[r2SCAN+rVV10] F-43m CdSe(110) on Pnma YF3(010): ideal work of separation = 0.41 J/m^2, shortest interatomic distance across the interface = 2.47 Å, interface dipole = 0.16 eV
[r2SCAN+rVV10] Ag(111) on BaSO4(100) (baryte structure) (remark: this method failed a lab check: a work of adhesion's change between two substrates): ideal work of separation = 0.38 J/m^2, W_adh (upper limit 2 × metal surface energy) = 0.38 J/m^2, angle of contact = 134 degrees